Calculated properties

When an In-for-Al substitution (In(Al)) in cubic Al8SbAs7 (F-43m) (ordered alloy, 16e site, 4 As neighbours at a mean 2.48 Å, pure elements as reservoirs) is calculated with hybrid DFT (HSE06) (remark: not checked against measurements), the midgap formation energy is 0.51 eV, the favored charge state for the Fermi level at the gap center is 0.00 e and the E_f(q = 0, E_F = E_VBM) is 0.51 eV.
We ran rev-vdW-DF2 with HSE06 band edges on Ag on Bi's site in rhombohedral Bi2Te3 (R-3m) (with the pure elements as reservoirs) (remark: not checked against measurements) and found that its midgap formation energy is 1.02 eV and its favored charge state for the Fermi level at the gap center is -2 e.
When a Pb-for-Mg substitution (Pb(Mg)) in cubic magnesium zinc selenide MgZn7Se8 (F-43m) (atomically ordered alloy, each species in equilibrium with its pure elemental phase) is calculated with r2SCAN with HSE06 band edges (remark: not checked against measurements), the midgap formation energy is 3.15 eV and the favored charge state for the Fermi level at the gap center is 0.00 e.
We ran hybrid DFT (HSE06) on an interstitial Si atom (Si(i)) in cubic La2O3 (Ia-3) (using elemental reference phases for the atomic chemical potentials) (remark: a lower state may be missing; not checked against measurements) and found that its midgap formation energy is -2.24 eV, its favored charge state for the Fermi level at the gap center is 4 e and its E_f(q = +4, E_F = E_VBM) is -12.13 eV.